Calculated properties

| formula | space group | case | method | remark | result | expt. |
|---|---|---|---|---|---|---|
| ordered Na0.75Li0.25NiF3 | Pm | - | PBE+U | - | net magnetic moment μ 0.00 μ_B/atom | - |
| bct C | I4/mmm | - | PBE | - | arithmetic mean of the Voigt and Reuss shear moduli 409.2 GPa; Young's modulus E in the Hill approximation 907.0 GPa; elastic constant C11 897.2 GPa; elastic constant C12 162.2 GPa; elastic constant C13 52.89 GPa | C (diamond, Fd-3m): shear modulus = 535 GPa, Young's modulus = 1143 GPa (polycrystal, 300 K, CVD diamond) |
| Hf2Zr3CN4 | R-3m | -1% (0001) biaxial strain | r²SCAN | - | average volume per atom 11.9 A^3/atom | - |
| TiTaSi2 | P-6m2 | under uniaxial strain of -1.2% in the [001] direction | PBEsol | - | cell parameter a 2.886 angstrom; unit-cell edge length c 8.263 angstrom; calculated density 7.837 g/cm3; mean nearest-neighbour (NN) spacing 2.647 angstrom; minimum first-shell distance around Ti 2.634 angstrom; maximum first-shell bond length around titanium 2.945 angstrom | - |
| LuH3O3 | P6_3 | +3% (11-20) biaxial strain | HSE06@PBE | - | computed bandgap 5.64 eV | - |
| ordered AlP0.5Sb0.5 | R3m | [1-100]–[11-20] shear strain: +2.4% | PBE | doubtful: the gap is so narrow that the bands may be inverted | electron band mass 0.15 m₀ | - |
| GeSi5 | P3m1 | uniaxial ε_[0001] = +2%, ε⊥ = 0 | LDA | - | electron band mass 0.27 m₀ | - |
| lutetium niobate | P2_1 | - | PW91 | - | average volume per atom 12.0 A^3/atom | - |
| Rb2PbO3 | Cmc2_1 | - | vdW-DF-cx | - | computed direct gap Eg,dir 1.238 eV | - |
| hafnium germanate | P-4m2 | - | AM05 | - | formation energy -2.37 eV atom⁻¹ | - |
| iron digermanide | Fmmm | -2% (110) biaxial strain | PBEsol | - | avg. in-plane stress (+ = tension) -7.473 GPa | - |
| CsPbBr2I | Amm2 | - | r²SCAN | - | calculated density 4.649 g/cm3; mean nearest-neighbour (NN) spacing 3.249 angstrom; cell parameter a 6.345 angstrom; b 8.406 angstrom; unit-cell edge length c 8.396 angstrom; ⟨d⟩ from the Pb site to its 2 NNs 2.970 angstrom | - |
| YNiSb | F-43m | - | PBEsol | - | arithmetic mean of the Voigt and Reuss shear moduli 62.11 GPa; Young's modulus E in the Hill approximation 154.6 GPa; elastic constant C11 207.8 GPa; elastic constant C12 47.71 GPa; elastic constant C44 52.38 GPa | - |
| MoSTe | R3m | +1.2% (0001) biaxial strain | vdW-DF-cx | - | energy relative to the unstrained structure 3.597 meV per atom; avg. in-plane stress (+ = tension) 2.236 GPa | - |
| NbZrC2 | R-3m | - | SCAN | - | density of electronic states g(E) within roughly 0.2 eV on either side of the Fermi level 0.307 states/eV per atom; average electron speed at the Fermi level 6.587 10⁵ m/s | - |
| SrFe2TiO6 | R3 | - | PBEsol | - | calculated density 5.166 g/cm3; mean nearest-neighbour (NN) spacing 1.981 angstrom; cell parameter a 5.230 angstrom; unit-cell edge length c 13.97 angstrom; ⟨d⟩ from the Sr site to its 9 NNs 2.656 angstrom | - |